DFT results

Formula & Space group & Case & Theory & Result \\
\hline
CrNiGe & Cmcm & neutral Ni vacancy, 24-atom cell & r2SCAN & N(E) within ~0.4 eV of EF 0.471 states/eV per atom; net magnetic moment of the simulation cell (spin only) 0.002 Bohr magnetons; largest local spin magnetic moment μ_spin 3.147 Bohr magnetons \\
TiNi₆Ge & P4/mmm & cobalt on the nickel site (Co(Ni)) (next to 8 Ni and 4 Ti), site fraction 1/24 & r2SCAN & N(E) within ~0.4 eV of EF 0.657 states/eV per atom \\